Simulation summary

Task: estimate the r2SCAN+U result for alpha-chromic oxide.
Answer: magnetization M 0.00 μ_B/atom

Task: estimate the r2SCAN result for EuPdAs (P63/mmc).
Answer: magnetization M 0.00 μ_B/atom

Q: What does r2SCAN+rVV10 give for Ge5Sb4I10 (P-3m1)?
A: The V/N is 35.1 Å^3/atom.

Q: What does r2SCAN give for full-Heusler Fe2VSi (without spin polarization)?
A: The density ρ is 7.35 g/cm³, the cohesive energy Ec is 4.93 eV atom⁻¹ and the electronic DOS g(EF) is 1.83 per eV per atom.